Formula & Space group & System & Method & Remark & Mean in-plane stress σ∥ (positive = tensile) [GPa] \\
\hline
hexagonal LaRe3Si2 & P6/mmm & +1% biaxial strain in the (0001) plane & DFT-PBEsol & - & 3.310 \\
delafossite CuInO2 & R-3m & +1% biaxial strain in the (0001) plane & DFT-PBE & doubtful & 1.608 \\
tetragonal Ge5SiN8 & I-4 & -1.5% biaxial strain in the (001) plane & DFT-PBE & - & -3.792 \\
orthorhombic Nb2O5 & Pmmn & +2.4% biaxial strain in the (001) plane & DFT-PBE & - & 9.202 \\
rhombohedral In3AlO6 & R3 & +2.4% biaxial strain in the (0001) plane, other dimensions held & DFT-PBE & - & 9.325 \\
hexagonal IrCu & P-6m2 & +0.75% biaxial strain in the (0001) plane & DFT-PBE & doubtful & 3.591 \\
tetragonal TlGaBi2 & P4/mmm & +2% biaxial strain in the (001) plane, other dimensions held & DFT-PBEsol & - & 1.989 \\
Au2Cu2In3Sn & Pmm2 & +1% biaxial strain in the (010) plane & DFT-PBE & - & 0.382 \\